1. sodium beryllium borate fluoride (NaBe$_{2}$(BO$_{3}$)F$_{2}$) in #9, gap: HSE06, wavelength: 589, thickness: 500: r2SCAN+rVV10 with independent particles and HSE06's gap, where absorption reaches 1 per μm photon energy at which the absorption coefficient reaches 1 μm⁻¹ 7.70 eV
2. Rb2AgRhI6 in P-3m1, no spin: r2SCAN+rVV10 ρ 5.01 g/cm^3, E$_{coh}$ 2.77 eV per atom
3. LiMgIn4 in P4/mmm: DFT-PBE net spin moment 0.00 Bohr magnetons per atom
4. lead mercury fluoride PbHg$_{2}$F$_{6}$ in #139: PBEsol, harmonic lowest Γ-point optical phonon frequency (PBEsol, negative if imaginary) 19 cm^-1, highest Γ-point phonon frequency without LO-TO splitting (PBEsol) 350 cm^-1, lowest cell-doubling zone-boundary phonon frequency from PBEsol (imaginary frequencies given as negative) -61 cm^-1, most negative phonon frequency (PBEsol, 0 if no imaginary modes) -61 cm^-1, maximum lattice vibrational frequency at the PBEsol level 351 cm^-1